Simulation summary

CH$_3$CH$_2$CH$_2$CH$_3$(ads) on Ni$_2$Al$_3$(10$\bar{1}$1) with Al termination was studied in detailed balance with unit sticking on rev-vdW-DF2 (remark: this method missed its lab check on binding energies), where its log10 of the desorption rate constant in s⁻¹ (200 °C) equals 11.4, its log10 of the desorption rate constant in s⁻¹ (300 °C) equals 12.0 and its log10 of the desorption rate constant in s⁻¹ (400 °C) equals 12.3. Within HSE06-D3(BJ)//r2SCAN+rVV10, the etch step (*Si)2(*SiH)CH + H(g) → (*Si)(*SiH)CH2 + *Si• (H• breaking the C-Si back bond, from the C side; C in place of the reacting Si atom) on H/Si(100)-(2×1) with H-Si-Si-H dimers (supercell cross-section 1.18 nm²) (remark: its k-points omit Γ, so the gap may be too wide) is found to have a theoretical gap of the thin slab with its surface states (before the step) of 2.08 eV, a highest occupied level of the slab (before the step, relative to vacuum) of -5.45 eV, a lowest unoccupied level of the slab (before the step, relative to vacuum) of -3.37 eV, a theoretical gap of the thin slab with its surface states (after the step, with any gaseous product gone) of 1.27 eV, a highest occupied level of the slab (after the step, with any gaseous product gone, relative to vacuum) of -4.84 eV and a lowest unoccupied level of the slab (after the step, with any gaseous product gone, relative to vacuum) of -3.57 eV. The N$_\text{O}$–N$_\text{O}$ complex in quartz-type GeO$_2$ (ground-state configuration in each charge state) was studied in DD-r2SCAN (remark: the supercell may bias an open shell's anisotropy; not checked against measurements), where its lowest principal value of the elastic dipole (positive if it expands the crystal) (charge +1, Fermi level at the valence band top) equals -13.8 eV, its middle principal value of the elastic dipole (positive if it expands the crystal) (charge +1, Fermi level at the valence band top) equals -4.4 eV and its highest principal value of the elastic dipole (positive if it expands the crystal) (charge +1, Fermi level at the valence band top) equals 3.0 eV. Within TASK, interstitial H near the interface of amorphous ZrO2 on amorphous Al2O3 (0.3 Å into the amorphous Al2O3 from interface 2, bonded to 1 O at charge +1, bonded to 2 Zr at charge -1) (remark: one site in one model; shallow levels aren't counted) is found to have a stable charge with the Fermi level at the VBM of amorphous ZrO2 of 1 e and a stable charge with the Fermi level at the CBM of amorphous ZrO2 of -1 e. A Ga atom (bonded to 4 O; 3.89 Å from the defect) at an O vacancy holding two H (charge +2; as one H on metal and a hydroxyl; the missing O was bonded to 3 In and 1 Ga; nearest metals In at 2.0 Å, In at 2.2 Å, Ga at 2.4 Å, In at 2.8 Å and In at 3.8 Å) in amorphous In-Ga oxide (In:Ga = 1:1) was studied in LAK on r2SCAN geometries (remark: such values missed their lab check; a learned potential made the glass), where its quadrupole coupling C_Q of ⁷¹Ga equals -27.5 MHz. Within DFT (r2SCAN), In at the Rh(111)/β-Si$_3$N$_4$(0001) coincidence interface (solute on the most compressed Rh site, one per 1.56 nm², 25:3 cell match, 30° rotation, Si$_3$N$_4$ strain 2% and 2%) (remark: not checked against measurements; an idealized interface, with no sites tried inside the Si3N4) is found to have a segregation energy from a substitutional site in bulk Rh (negative if bound) of 0.42 eV. Within r2SCAN with a full core hole, an O atom (neighbours Zn at 1.91 Å (which has 4 O), Zn at 1.93 Å (4 O), In at 2.06 Å (5 O)) in amorphous In-Ga-Zn oxide (In:Ga:Zn = 1:1:2) (defect-free, quenched sample 7, 1 eV broadening, energy scale calibrated to ZnO's measured peak) (remark: such values missed their lab check; a learned potential made the glass) is found to have an onset of the O K-edge absorption (where the cross-section reaches 0.25 Mb) of 531.42 eV, a centroid of the O K-edge absorption (over 528 to 548 eV) of 538.70 eV, a peak energy of the O K-edge absorption (1st of 4 peaks) of 534.4 eV, a peak energy of the O K-edge absorption (2nd of 4 peaks) of 537.9 eV, a peak energy of the O K-edge absorption (3rd of 4 peaks) of 541.3 eV and a peak energy of the O K-edge absorption (4th of 4 peaks) of 547.1 eV. Within DFT (r2SCAN), an O atom (bonded to 2 In and 2 Ga; 3.36 Å from the defect) at an O vacancy holding one H (charge -1; as H on metal; the missing O was bonded to 1 In, 1 Ga and 1 Zn; nearest metals In at 1.7 Å, Ga at 1.8 Å, Ga at 2.7 Å, Ga at 3.1 Å and In at 3.7 Å) in amorphous In-Ga-Zn oxide (In:Ga:Zn = 3:2:1) (remark: such values missed their lab check; a learned potential made the glass; metals trap two of the electrons, and in HSE06 such forms are almost never as stable as charge +1; includes a lasting rearrangement of the glass) is found to have a quadrupole coupling C_Q of ¹⁷O of 3.90 MHz and a field-gradient asymmetry η of 0.51. Within TASK on r2SCAN geometries, hexagonal wurtzite CdS (P6₃mc) containing 5.5×10²⁰ I per cm³ on S sites, 2.78% of them (periodically repeated neutral impurity, at the pure host's r2SCAN+rVV10 lattice constants, SOC not included) (remark: the same calculation in HSE06 missed its lab check) is found to have a theoretical change in the band gap on doping (between the host-like band edges) of -0.043 eV. The point defect Ge$_\text{Se}$ in ordered Mg$_{0.125}$Zn$_{0.875}$Se in F$\bar{4}$3m (ordered alloy, 16e site, CN = 4 (Zn), mean bond 2.47 Å, Ge at 0 eV and Se at -1.7 eV relative to their elemental phases, under the growth that favours the defect most) was studied in r2SCAN with HSE06 band edges (remark: an unsure finite-size correction; not checked against measurements), where its formation energy with Fermi level at valence band top (charge +4) equals 0.57 eV. intermediate 2 of the F⁻-induced Si-O bond cleavage of SiF$_3$-OSiH$_3$, a cluster model of SiO$_2$, in water (1 further explicit water, etchant at 1 mol/L, associative path; at this point: adduct) was studied in ωB97M-V/SMD//B3LYP-D4, where its Si-O Wiberg bond order (bond to the leaving group) equals 0.61, its intrinsic atomic orbital charge on the central Si equals 1.98 e and its intrinsic atomic orbital charge on the leaving O equals -1.04 e. Within DFT-PBEsol, the rock-salt phase of AlN containing 4.17 at.% Si (cation basis) and 4.17 at.% C (anion basis) (zero stress, one Al$_{46}$Si$_2$C$_2$N$_{46}$ special quasirandom structure (SQS)) (remark: the same calculation in r2SCAN+rVV10 missed its lab check) is found to have an energy relative to the wurtzite phase of 255.4 meV per formula unit. the transfer of CO from Rh(acac)(CO)* to the surface, forming Rh(acac)* and CO*, on Rh(100) (acac: acetylacetonate) was studied in harmonic transition-state theory on rev-vdW-DF2 (remark: this method missed its lab check on barriers), where its log10 of the forward rate constant in s⁻¹ (200 °C) equals 7.9, its log10 of the forward rate constant in s⁻¹ (300 °C) equals 8.8, its log10 of the forward rate constant in s⁻¹ (400 °C) equals 9.4 and its log10 of the backward rate constant in s⁻¹ (300 °C, per site at unit coverages) equals 9.7. Within r2SCAN+rVV10, bis(cyclopentadienyl)ruthenium adsorbed on a bare Ni(100) slab (undissociated, 1.04 molecules/nm²) (remark: this method missed its lab check; partly dissociated, with a bond stretched by over 18%) is found to have an adsorption energy (negative if bound) of -2.75 eV. Zn on Cu's site next to interstitial H in Cu2O in Pn-3m (charge 0) was studied in DFT (r2SCAN) (remark: such values missed their lab check), where its initial-state O 1s binding-energy shift from the perfect crystal (one atom 2.1 Å from the defect's centre) equals -0.34 eV, its initial-state O 1s binding-energy shift from the perfect crystal (one atom 2.5 Å from the defect's centre) equals 0.08 eV, its initial-state O 1s binding-energy shift from the perfect crystal (one atom 2.9 Å from the defect's centre) equals -0.41 eV, its initial-state O 1s binding-energy shift from the perfect crystal (mean over 2 atoms 3.0 Å from the defect's centre) equals -0.07 eV and its initial-state O 1s binding-energy shift from the perfect crystal (one atom 3.4 Å from the defect's centre) equals -0.12 eV. Within LAK on r2SCAN geometries, an O atom (bonded to 4 In; to 3 In without the defect; 2.98 Å from the defect) at an O vacancy holding two H (charge +2; as one H on metal and a hydroxyl; the missing O was bonded to 2 In and 1 Ga; nearest metals Ga at 1.8 Å, In at 2.0 Å, In at 2.3 Å, In at 3.2 Å and In at 3.5 Å) in amorphous In-Ga-Zn-O (In:Ga:Zn = 10:1:1) (remark: such values missed their lab check; a learned potential made the glass) is found to have a quadrupole coupling C_Q of ¹⁷O of -1.85 MHz. A Si atom (bonded to 4 C at 1.86 to 1.95 Å; 2.5 Å from the defect's centre; 0.7 Å into the 4H-SiC from the interface at the Si face (0001) of 4H-SiC) at interstitial H (charge 0; spin moment 1 μB; 1.1 Å into the amorphous SiO2 from the interface at the Si face (0001) of 4H-SiC) in a stack of nitrided 4H-SiC/SiO$_2$ stack with (0001) and (000-1) interfaces was studied in r2SCAN ΔSCF on HSE06 geometries (remark: atoms' shifts narrowly missed their lab check; one small model of the interface; the mean of any spin-split line; the frozen core made Si's shifts 12% too large in test molecules), where its core-level Si 2p binding-energy shift (relative to the mean line inside the 4H-SiC without the defect) equals -0.05 eV. Within r2SCAN on r2SCAN+rVV10 geometries, the reaction Al-O + HF → Al-F + H-O of one molecule with one Al-O bond in LaAlO$_3$ glass (lowest among the bonds of this kind examined) (remark: the same calculation in r2SCAN+rVV10 missed its lab check on reaction energies; a learned potential made the glass; the search is unsure in glasses with a metal; the attacked bond doesn't fully break) is found to have a reaction energy (from the free gas and the empty glass, negative if favourable) of -1.99 eV. the bcc W Σ5 (210)[001] symmetrical tilt grain boundary containing Si (on W sites, solute coverage 1.11 atoms/nm²) was studied in r2SCAN + Landauer transport (remark: this method missed its lab check on pure metals' clean boundaries; the functionals differ widely on the added resistance; may not be converged), where its specific resistance added to the clean boundary's equals 0.060 fΩ m², its specific resistance equals 1.47 fΩ m², its mean electron reflection probability equals 55.7 % and its Landauer conductance per area equals 0.3778 ×10¹⁵ S/m². Within rev-vdW-DF2//r2SCAN+rVV10, the reaction PH2C(CH3)3(g) → PHC(CH3)3* + H* (dissociative adsorption; PHC(CH3)3 goes to the Al atom and H to the Sb atom) at two bonded surface atoms (bare Al and bare Sb) on clean AlSb(110) (1.61 nm² cell) (remark: not checked against measurements) is found to have an adsorption energy before reaction (negative if bound) of -1.20 eV and a reaction energy (from the separated reactants to the product) of -0.32 eV. Within r2SCAN ΔSCF on HSE06 geometries, an N atom (bonded to 3 Si at 1.71 to 1.79 Å; 4.9 Å from the defect's centre; 0.2 Å into the amorphous Si3N4 from the interface) at interstitial H (charge -1; 0.8 Å into the Si from the interface) in a stack of Si$_3$N$_4$ film on the Si(001) substrate (remark: atoms' shifts narrowly missed their lab check; one small model of the interface) is found to have a core-level N 1s binding-energy shift (relative to the mean line inside the amorphous Si3N4 without the defect) of -0.72 eV. Within DFT (r2SCAN), GaP (F-43m) with Be on 6.25% of the Ga sites (1.5×10²¹ cm⁻³) (periodic array of neutral dopants, at the undoped r2SCAN lattice, no spin-orbit coupling) (remark: not checked against measurements) is found to have a dopant scattering potential for holes (rms matrix element times cell volume, between states 0.81 Å⁻¹ apart and 0.29 eV from the band edge) of 17 eV Å³. a short-circuited W(110)/wurtzite AlN(0001)/W(110) capacitor (8 cation planes thick, bcc W strained to fit the film, abrupt single-domain model, polarized from bottom to top, with one N vacancy in the outermost layer at the top interface, one per 42 Å², neutral cell, planes counted from the interface that the polarization points away from) was studied in r2SCAN+rVV10 (remark: not checked against measurements), where its defect-induced band shift relative to the Fermi level in cation plane 1 equals -0.01 eV, its defect-induced band shift relative to the Fermi level in cation plane 2 equals -0.05 eV, its defect-induced band shift relative to the Fermi level in cation plane 3 equals -0.10 eV, its defect-induced band shift relative to the Fermi level in cation plane 4 equals -0.14 eV, its defect-induced band shift relative to the Fermi level in cation plane 5 equals -0.18 eV and its defect-induced band shift relative to the Fermi level in cation plane 6 equals -0.23 eV. Within DFT (r2SCAN), the H-decorated V_O near the interface between amorphous Al$_2$O$_3$ and the ($\bar{2}$01) face of β-Ga$_2$O$_3$ (a-Al$_2$O$_3$ side of interface 2, d = 0.7 Å) (remark: one site in one model; a lower structure may be missing; the passivant doesn't stay bonded at the defect; its depth differs with its charge; not checked against measurements) is found to have a binding energy (positive if bound) relative to interstitial H 4.3 Å into the β-Ga2O3 (Fermi level at the VBM of β-Ga2O3) of 1.10 eV.